1. Ag₂BiS₃ (space group P1̄, triclinic), (212) surface plane, terminated by Ag₂BiS₃ over Ag₂BiS₃: r²SCAN surface energy σ 0.40 J/m^2
2. Ca₂MnTa₂O₈ (space group C2/c, monoclinic), (001) surface plane, terminated by a half-occupied layer of O over 2 O, O, Ca₂MnTa₂, O, 2 O, 2 O and 2 O: r2SCAN+U surface energy σ 0.85 J/m^2
3. LaZnSn (space group P63/mmc), (10-10) surface, ending in half a plane of La over ZnSn: r²SCAN surface energy σ 1.28 J/m^2
4. Y₆Si₂TeSe₃ (space group C2/m, monoclinic), (001) surface plane, terminated by a half-occupied layer of Te over Y: r2SCAN+rVV10 surface energy σ 1.10 J/m^2
5. Zr₂Sb (space group I4/mmm, tetragonal), (101) surface plane, terminated by a half-occupied layer of Zr over Zr and Sb: r²SCAN surface energy σ 1.67 J/m^2
6. Zn₃(AsO₄)₂ (space group P2₁/c, monoclinic), (010) surface plane, terminated by a half-occupied layer of Zn over O: r²SCAN surface energy σ 0.81 J/m^2
7. alpha-Li₃AlH₆, (011̄2) surface plane, terminated by LiH₂ over Li: r²SCAN surface energy σ 0.47 J/m^2
8. LiBa₂N (space group P4₂/nmc, tetragonal), (110) surface plane, terminated by LiBa over N: r2SCAN+rVV10 surface energy σ 0.32 J/m^2
9. Ca5AuZn2 (space group I4/mcm), (101) surface, ending in half a plane of Ca over Ca and Zn: r²SCAN surface energy σ 0.69 J/m^2
10. PtB₂S₄O₁₆ (space group P1̄, triclinic), (1̄11) surface plane, terminated by O (out of BO) over O, B (out of BO) and 4 O: r2SCAN+rVV10 surface energy σ 0.31 J/m^2
11. MoPt3Si4 (space group Pnma), (001) surface, ending in Si over Pt: r²SCAN surface energy σ 1.76 J/m^2
12. La₂Pd₃ZnSn₄ (space group P4̄m2, tetragonal), (112) surface plane, terminated by PdSn over La₂PdZnSn₂: r²SCAN surface energy σ 0.96 J/m^2
13. Sr₂ZrO₄ (space group Pbam, orthorhombic), (101) surface plane, terminated by O over O and Sr: r²SCAN surface energy σ 0.91 J/m^2
14. Fe3Si (space group Fm-3m), (110) surface, ending in Fe3Si over Fe3Si: r²SCAN surface energy σ 2.13 J/m^2
15. Rb₂NaMoF₆ (space group Fm3̄m, cubic), (100) surface plane, terminated by a half-occupied layer of Rb over F: r2SCAN+U surface energy σ 0.47 J/m^2
16. KLuS₂ (space group R3̄m, rhombohedral), (0001) surface plane, terminated by a half-occupied layer of K over S: r²SCAN (remark: The ionisation energy lies outside the usual range, so it may be wrong) surface energy σ 0.61 J/m^2
17. NaHSeO₄ (space group P2₁/c, monoclinic), (011) surface plane, terminated by O over O and O: r²SCAN surface energy σ 0.25 J/m^2
18. PrRh₃C (space group Pm3̄m, cubic), (110) surface plane, terminated by a half-occupied layer of Rh over PrRhC: r²SCAN surface energy σ 1.70 J/m^2
19. Y2Co3Ni (space group R-3m), (0001) surface, ending in half a plane of Ni over Y: r²SCAN surface energy σ 1.43 J/m^2
20. RuRhZnSn (space group F-43m), (100) surface, ending in half a plane of ZnSn over RuRh: r²SCAN surface energy σ 2.21 J/m^2
21. ZrAg₂ (space group I4/mmm, tetragonal), (101) surface plane, terminated by a half-occupied layer of Zr over Ag: r²SCAN surface energy σ 1.69 J/m^2
22. Ca₂RuO₄ (space group P2₁/c, monoclinic), (100) surface plane, terminated by O over Ca: r²SCAN surface energy σ 0.93 J/m^2
23. C15 LaRh₂ (space group Fd3̄m, cubic), (111) surface plane, terminated by a half-occupied layer of Rh over La: r²SCAN surface energy σ 1.56 J/m^2
24. CaF₂ (space group Fm3̄m, cubic), (331) surface plane, terminated by F over Ca: r²SCAN surface energy σ 0.65 J/m^2; vs experiment: CaF2 (Fm-3m): surface energy = 0.45 J/m² (298 K)
25. K₂AuSb (space group Cmcm, orthorhombic), (110) surface plane, terminated by a half-occupied layer of K over Sb: r2SCAN+rVV10 surface energy σ 0.39 J/m^2
26. YPtAs (space group P63/mmc), (10-14) surface, ending in PtAs over PtAs and 4 Y: r²SCAN surface energy σ 1.10 J/m^2
27. BaAg₂SiSe₄ (space group I4̄2m, tetragonal), (101) surface plane, terminated by a half-occupied layer of Ba over Se: r2SCAN+rVV10 surface energy σ 0.55 J/m^2
28. V2WO6 (space group P42/mnm), (110) surface, ending in 3 O over V4W2O6: r2SCAN+U surface energy σ 1.02 J/m^2
29. rutile VO₂, (100) surface plane, terminated by O over V: r²SCAN surface energy σ 0.68 J/m^2
30. Y₆TeO₁₂ (space group R3̄, rhombohedral), (112̄0) surface plane, terminated by Y over O: r²SCAN surface energy σ 1.40 J/m^2
31. LaInWO₆ (space group P3̄1c, trigonal), (101̄0) surface plane, terminated by In (out of InW) over 2 O, 2 O, W (out of InW) and 2 O: r²SCAN surface energy σ 1.05 J/m^2
32. BeSnAsP (space group Cc, monoclinic), (010) surface plane, terminated by P over Be: r²SCAN surface energy σ 0.93 J/m^2